NiNb2O6 in Cmmm | PBEsol (remark: not the ground state) | ΔHf -2.27 eV atom⁻¹
Sc2GaAlN4 in I-4 | PBEsol | lowest zone-centre optic mode frequency (negative when imaginary) 221.4 cm-1 | direction-averaged optical dielectric constant 6.239 | long-wavelength refractive index n∞ averaged over polarisation directions 2.498 | double refraction (ne − no) -0.023
Ga4Al2As3P3 in P3m1 | PET-OMAD-S (machine-learned potential) | elastic stiffness coefficient c44 35.18 GPa | Poisson's ratio (Voigt–Reuss–Hill average) 0.267 | calculated Vickers hardness (empirical relation) 6.038 GPa | polycrystalline longitudinal sound velocity 5.477 km s⁻¹ | speed of sound (shear waves, polycrystal) 3.088 km s⁻¹ | ΘD (elastic) 368.0 K
intermetallic Al5WCo4 in P4/mmm | PET-OMat-S (machine-learned potential) | lowest zone-centre optic mode frequency (negative when imaginary) 81.42 cm-1
intermetallic TiFe4Zn in F-43m | mBEEF (remark: doubtful) | net spin moment 1.06 μ_B/atom
C2H6Hg in P2_1/c, shear strain of +1.12% between the [001] and [010] directions | r2SCAN+D3(BJ)-ATM (remark: doubtful) | hole effective mass mh* harmonically averaged over directions 1.700 mₑ
K2Pt4SeS5 in Cm | PBEsol | volume per atom 23.1 Å³/atom
intermetallic Ta5WRu6 in Immm | PBEsol | B0 280 GPa